Calculated properties

Task: estimate the PBEsol result for C substituting for N (next to 6 Hf) in Hf3ZrN4 (space group Pm-3m) (1 in 16).
Answer: substitutional energy 1.37 eV

Q: What does r2SCAN+D3(BJ) give for As_{S} in Hf₂SSe₃ (space group P-3m1) (1 out of 6)?
A: The substitutional energy is 2.91 eV.

Task: estimate the PBEsol result for Ga_{Sn} in SnGe₇ (space group Pmm2) (1 out of 4) (remark: doubtful: it includes the strain energy of another functional's geometry).
Answer: substitutional energy -0.09 eV

Q: What does PW91 give for Ga_{C} in minrecordite CaZnC₂O₆ (1 out of 8) (remark: doubtful: it includes the strain energy of another functional's geometry)?
A: The substitutional energy is 2.83 eV.

Task: estimate the LDA result for Sn_{B} in a sheet of boron nitride (biaxial ε∥ = +1.6%, doping level 1 in 16) (remark: doubtful: it includes the strain energy of another functional's geometry).
Answer: substitutional energy 5.74 eV

Task: estimate the r2SCAN result for Ga_{B} in hexagonal rhenium diboride (1 out of 16) (remark: doubtful).
Answer: substitutional energy 3.44 eV

Q: What does PET-OMat-S (machine-learned potential) give for P_{C} (site 2 of 6) in TiSiC₂ (space group P3m1) (1 out of 24)?
A: The substitutional energy is 0.52 eV.

Task: estimate the PET-OMat-S (machine-learned potential) result for Sn_{Al} (site 1 of 3) in aluminum oxide (space group R-3) (1 out of 16).
Answer: substitutional energy 6.20 eV

Q: What does PBEsol give for Pb_{Ga} in In₃AlGa₂P₃As₃ (space group Cm) (1 out of 8) (remark: doubtful)?
A: The substitutional energy is 1.24 eV.

Task: estimate the MACE-MPA-0 (machine-learned potential) result for Au_{Cd} in CdZn₂S₃ (space group I-4m2) (1 out of 5).
Answer: substitutional energy 1.73 eV

Task: estimate the PBE result for Nb_{Ti} (site 1 of 2) in ZrTi₃O₈ (space group C222) (1 out of 9) (remark: doubtful).
Answer: substitutional energy 1.29 eV

Q: What does PET-OMat-S (machine-learned potential) give for Al_{Cd} (site 3 of 3) in Th₈Cd₃Cu (space group P422) (1 out of 6)?
A: The substitutional energy is -0.56 eV.

Task: estimate the LDA result for Sc_{Al} (site 2 of 2) in InGa₃Al₂N₆ (space group Pm) (1 out of 4) (remark: doubtful: it includes the strain energy of another functional's geometry).
Answer: substitutional energy -0.12 eV

Q: What does revTPSS give for Se_{P} in Pd₅InP (space group P4/mmm) (1 out of 4) (remark: doubtful: it includes the strain energy of another functional's geometry)?
A: The substitutional energy is 1.58 eV.

Q: What does PBEsol give for Ba substituting for Pb in PbF2 (space group Fm-3m) (1 in 8)?
A: The substitutional energy is -4.58 eV.

Q: What does LDA give for Au_{Ir} in IrCo₃Si₄ (space group R3) (1 out of 4) (remark: doubtful: it includes the strain energy of another functional's geometry)?
A: The substitutional energy is 2.78 eV.

Q: What does PBE give for P_{Si} (site 2 of 3) in Ge₂Si₃ (space group C2/m) (1 out of 18)?
A: The substitutional energy is 0.38 eV.

Q: What does LDA give for Se_{N} (site 6 of 6) in In₂GaAl₃N₆ (space group P3m1) (1 out of 18) (remark: doubtful: it includes the strain energy of another functional's geometry)?
A: The substitutional energy is 3.10 eV.

Task: estimate the PBEsol result for Te_{As} (site 1 of 6) in Ga₇AlAs₈ (space group Pm) (1 out of 16) (remark: doubtful).
Answer: substitutional energy 0.89 eV

Q: What does r2SCAN give for P_{N} in WC-type niobium nitride (biaxial ε∥ = -0.5% on (0001), doping level 1/27)?
A: The substitutional energy is 3.13 eV.

Q: What does PET-OMat-S+D3(BJ) (machine-learned potential) give for P_{S} (site 1 of 7) in W₂Mo₂S₇Te (space group P3m1) (1 out of 21)?
A: The substitutional energy is 1.53 eV.

Task: estimate the r2SCAN result for B_{N} (next to 1 Hf, 1 Ti and 4 Zr) in HfZr₂Ti₂N₅ (space group Cm) (1 out of 15).
Answer: substitutional energy 2.63 eV

Q: What does SevenNet-0 (machine-learned potential) give for Sb_{Si} (site 2 of 3) in 6H-silicon carbide (1 out of 24)?
A: The substitutional energy is 3.51 eV.

Task: estimate the r2SCAN+rVV10 result for Se substituting for As (site 5 of 6) in In2AlAs3 (space group P3m1) (1 in 24) (remark: doubtful: it includes the strain energy of another functional's geometry).
Answer: substitutional energy 0.16 eV